{"formula": "NbTi", "sg": "Fd3̄m, cubic", "xc": "MACE-MPA-0 (machine-learned potential)", "lowest ω_opt(Γ) (< 0 if imaginary) [1/cm]": 113.3}
{"formula": "Hf₄C₂AsTe", "sg": "P6̄m2, hexagonal", "xc": "DFT-PBEsol", "lowest ω_opt(Γ) (< 0 if imaginary) [1/cm]": 75.59, "phonon contribution to the basal-plane electrical resistivity at room temperature [μΩ-cm]": 19.32, "phonon resistivity ρ_ph parallel to c at room temperature [μΩ-cm]": 56.80, "electron-phonon coupling strength λ": 0.294, "conduction-electron mean free path at room temperature [nm]": 8.987}